SrHgO2 (No. 166); r²SCAN with spin-orbit coupling; r2SCAN spin splitting at the valence band maximum 0.000 meV; r2SCAN Rashba coefficient α_R at the valence band maximum 0.00 eV Å; r²SCAN spin-splitting energy ΔE at the CBM 0.000 meV; α_R (CBM, r2SCAN) 0.00 eV Å; r2SCAN VBM valley splitting 0.000 meV
Ba2H2Te (No. 139); r²SCAN with spin-orbit coupling; r2SCAN spin splitting at the valence band maximum 0.000 meV; r2SCAN Rashba coefficient α_R at the valence band maximum 0.00 eV Å; r²SCAN spin-splitting energy ΔE at the CBM 0.000 meV; α_R (CBM, r2SCAN) 0.00 eV Å; r2SCAN VBM valley splitting 0.000 meV